Simulation summary

Calculations on Ca substituting for Li in LiIrF6 [R-3] (1 in 4) with r2SCAN+D3(BJ) yield a net spin moment of the cell of 7 μB and a largest spin moment on one atom of 1.008 μB.
Calculations on Sr2PtSn6 [No. 164] with LDA (remark: doubtful: it includes the strain energy of another functional's geometry) yield an energy of formation of -0.56 eV per atom.
Calculations on iron tetranitride [No. 2] with PBEsol yield an energy of formation of 0.30 eV per atom.
With HISS, we obtain for CaMg2Cu4 [No. 140] a calculated band gap of 0.00 eV.
Calculations on a (010) slab of Ta3W2Mo3 [No. 71] (6.7 Å film) with LDA (remark: doubtful: it includes the strain energy of another functional's geometry) yield a surface energy of 3.58 J/m².
With r2SCAN+SOC, we obtain for a (110) slab of WMoPt4 [No. 123] (5.8 Å film) (remark: doubtful: it includes the strain energy of another functional's geometry) a surface energy of 2.71 J/m².
Calculations on vanadium incorporated on the Ti sublattice (site 2 of 2) in HfTi2RuO8 [No. 47] (1 in 6) with r²SCAN (remark: not the ground state) yield a lattice constant a of 3.074 Å, a lattice constant b of 6.541 Å, a lattice constant c of 6.576 Å, a mean distance from the doped site to its 6 nearest neighbours of 1.966 Å and a change in volume per atom of -0.381 %.
Calculations on neutral antisite B on the Ni sublattice (BNi) (site 2 of 3) in Ni7B3 [No. 186] (40-atom cell, Ni-rich) with optPBE-vdW (remark: doubtful: it includes the strain energy of another functional's geometry) yield a defect formation energy of 2.45 eV.
Calculations on neutral antisite Si on the Sn sublattice (SiSn) (site 1 of 2) in Si5GeSn4 [No. 119] (30-atom cell, from the pure elements) with PBEsol yield a defect formation energy of -0.11 eV.
With AM05, we obtain for Cs2RbNbOF5 [No. 107] (remark: doubtful: it includes the strain energy of another functional's geometry) an energy of formation of -2.91 eV per atom.
Calculations on VMo2NbO8 [Cmmm] with HSE06 (remark: not the ground state) yield a density of states within about 0.4 eV of the Fermi level of 0.124 states/eV per atom, a spin polarisation near the Fermi level of -4.44 % and a largest spin moment on one atom of 1.496 μB.
Calculations on a sheet of PtTeCl2 [No. 2] (1 layer) with r2SCAN+rVV10 yield an ionization potential of 7.15 eV.